DFT results

Formula	Functional	Remark	Harmonic free energy of adsorption at 10 Pa (200 °C) [eV]	Harmonic free energy of adsorption at 10 Pa (300 °C) [eV]	Harmonic free energy of adsorption at 10 Pa (400 °C) [eV]
MoOI3 adsorbed on Mo(110)	optB88-vdW//rev-vdW-DF2	the same calculation in rev-vdW-DF2 missed its lab check on binding energies; some starts fell apart, so it may be short-lived	-5.24	-4.93	-4.62